DFT (PBE) gives Zn2CdMgO4 (space group Amm2, #38) (+2.4% (001) biaxial strain) (remark: doubtful) a static k value of 10.2. PBE+D3(BJ) predicts that ScB5P6 (space group Amm2) (on the lattice of AlB5P6) has a nearest-neighbor distance averaged over all atoms of 1.876 Å and a mean Sc-site bond distance (CN = 3) of 2.254 Å. rVV10 predicts that TaSi3C2Ge2 (space group P3m1, #156) has a volume of 15.7 Å³/atom. DFT (PBEsol) predicts that ReMo3S8 (space group Imm2, #44) (+1.5% (010) biaxial strain) has a theoretical electronic band gap of 0.00 eV.